Mo6Ge2P in #189 was studied in PET-OMat-S (machine-learned potential), where its lowest ω_opt(Γ) (< 0 if imaginary) equals 66.63 1/cm. Within GFN1-xTB (tight binding), Si2Ge3C in #44 (+0.5% biaxial strain parallel to (001)) is found to have a lowest ω_opt(Γ) (< 0 if imaginary) of 74.91 1/cm. Within HSE06 hybrid DFT, Zr2Ti3VO2 in Imm2 (-3.6% uniaxial strain along [010]) is found to have a lowest ω_opt(Γ) (< 0 if imaginary) of 157.4 1/cm. C15 TiCr2 (+3% biaxial strain parallel to (001), zero out-of-plane strain) was studied in HSE06 hybrid DFT, where its lowest ω_opt(Γ) (< 0 if imaginary) equals 216.5 1/cm.